With DFT (PBEsol), we obtain for the (001) surface of Ca2SiS4 (space group No. 70) (11.2 Å slab) a surface formation energy of 0.41 J/m2.
Calculations on the (100) surface of CaIr2In7 (space group No. 139) (6.8 Å slab) with HSE06 hybrid DFT (remark: doubtful: it includes the strain energy of another functional's geometry) yield a surface formation energy of 0.89 J/m2.
Calculations on the (100) surface of Nb6VPd (space group No. 139) (11.4 Å slab) with optB88-vdW (remark: doubtful: it includes the strain energy of another functional's geometry) yield a surface formation energy of 2.25 J/m2.
With DFT (PBEsol), we obtain for the (100) surface of VCr2Mn (space group I4/mmm) (6.0 Å film) (remark: doubtful) a surface formation energy of 3.47 J/m2.